At the LDA level, Mg8PbSi3 (Pm-3m) shows an E_mix (ref. Mg2Pb and Mg2Si, both Fm-3m) of 16.97 meV per atom.
At the LDA level, cubic Mg8Pb3Si (Pm-3m, no. 221) shows an E_mix (ref. Mg2Pb and Mg2Si, both Fm-3m) of 14.26 meV per atom.